Calculated properties

[r²SCAN ΔSCF] amorphous InGaZnO4 generated with a cooling rate of 270 K/ps, In atom (neighbours O at 2.12, 2.14, 2.16, 2.17 and 2.17 Å; nearest metal In at 3.02 Å), pristine, quenched model 2 (remark: not checked against measurements; a learned potential made the glass): core-level In 3d binding-energy shift (relative to its element's mean in the defect-free film) = 0.23 eV
[HSE06 ΔSCF on r²SCAN geometries] amorphous In2O3 (a-In2O3), In atom (with a share of the trapped electrons; neighbours O at 2.18, 2.19, 2.20 and 2.23 Å; nearest metal In at 2.86 Å; 1.82 Å from the defect) at an O vacancy (charge 0; the missing O was bonded to 3 In; nearest metals In at 1.8 Å, In at 1.8 Å, In at 2.5 Å, In at 3.4 Å and In at 3.7 Å) (remark: not checked against measurements; a learned potential made the glass): core-level In 3d binding-energy shift (relative to its element's mean in the defect-free film) = 0.18 eV
[HSE06 ΔSCF on r²SCAN geometries] a-InGaZnO (In:Ga:Zn = 10:1:1), In atom (neighbours O at 2.06, 2.06, 2.06, 2.10 and 2.40 Å; nearest metal In at 3.17 Å; 2.39 Å from the defect) at an O vacancy (charge +2; the missing O was bonded to 3 In; nearest metals In at 1.7 Å, In at 2.3 Å, In at 2.4 Å, In at 3.1 Å and In at 3.3 Å) (remark: not checked against measurements; a learned potential made the glass; includes a lasting rearrangement of the glass; without the cell's charged background, about 0.2 eV higher per unit of positive charge): core-level In 3d binding-energy shift (relative to its element's mean in the defect-free film) = -0.06 eV
[r²SCAN ΔSCF] a-InGaZnO (In:Ga:Zn = 1:1:2), In atom (with a share of the trapped electrons; neighbours O at 2.13, 2.17 and 2.24 Å; nearest metal Zn at 2.61 Å; 1.51 Å from the defect) at an O vacancy (charge 0; the missing O was bonded to 1 In, 1 Ga and 2 Zn; nearest metals In at 1.5 Å, Zn at 2.2 Å, Zn at 2.3 Å, Ga at 2.7 Å and Zn at 3.5 Å) (remark: not checked against measurements; a learned potential made the glass): core-level In 3d binding-energy shift (relative to its element's mean in the defect-free film) = -0.16 eV